Calculated properties

1. FeBr2, Cu substituting for Fe in a sheet, 25% Cu: PBE density of states within about 0.4 eV of the Fermi energy 0.898 states/eV per atom, spin polarization near EF -81.81 %, M_tot per cell 13 Bohr magnetons, largest local magnetic moment (spin contribution) 3.581 Bohr magnetons
2. Ta3Mo3Al2C4 (No. 156), Nb_Mo (site 3 of 3), 16.7% Nb substitution: rev-vdW-DF2 density of states within about 0.4 eV of the Fermi energy 0.394 states/eV per atom
3. TiHfCN (No. 119), Mo_Ti, on 1 of 8 sublattice sites: r²SCAN+rVV10 density of states within about 0.4 eV of the Fermi energy 0.263 states/eV per atom
4. LiFeP (P4/nmm): rev-vdW-DF2 density of states within about 0.4 eV of the Fermi energy 0.507 states/eV per atom